Computed values

formula; symmetry; system; method; result
monoclinic Hf5N5O2; C2/m, No. 12; neutral V_N (site 2 of 3), 36-site supercell; PBE; density of states within about 0.4 eV of the Fermi level 0.140 states/eV per atom
In3GaAs2Sb2; P3m1; -; PBEsol; density of states within about 0.4 eV of the Fermi level 0.047 states/eV per atom
hexagonal HfWC2; P-6m2, No. 187; -; LDA; density of states within about 0.4 eV of the Fermi level 0.565 states/eV per atom
hexagonal MoVS2Se2; P-6m2, No. 187; neutral v_V, 24-site supercell; PBE+D3(BJ); "density of states within about 0.4 eV of the Fermi level 0.469 states/eV per atom; net spin moment of the cell 0.002 μB; largest spin moment on one atom 0.001 μB"
tetragonal IrCoAl2; P4/mmm, No. 123; -; r²SCAN+rVV10; "density of states within about 0.4 eV of the Fermi level 0.227 states/eV per atom; spin polarisation near the Fermi level 38.98 %; largest spin moment on one atom 0.616 μB"
D024 ThPd3; -; neutral H_i, 32-site supercell; PBEsol; density of states within about 0.4 eV of the Fermi level 0.228 states/eV per atom
monoclinic MgAg2; C2/m, No. 12; neutral V_Mg, 36-site supercell; AM05; density of states within about 0.4 eV of the Fermi level 0.318 states/eV per atom
rhombohedral ordered Hf0.6Ti0.4N; R-3m, No. 166; -; rev-vdW-DF2; density of states within about 0.4 eV of the Fermi level 0.342 states/eV per atom
tetragonal HgBa2CuO4; P4/mmm, No. 123; Bi_Hg, 1 out of 4; r2SCAN; density of states within about 0.4 eV of the Fermi level 0.158 states/eV per atom
monoclinic NiPdGeSi; Pm, No. 6; -; r2SCAN; density of states within about 0.4 eV of the Fermi level 0.278 states/eV per atom
TiNbSi4; F222; Zn substituting for Si (14-fold site), 6.25% Zn; PBE; density of states within about 0.4 eV of the Fermi level 0.283 states/eV per atom
tetragonal SrAg2Ge2; I4/mmm, No. 139; -; PBEsol; density of states within about 0.4 eV of the Fermi level 0.318 states/eV per atom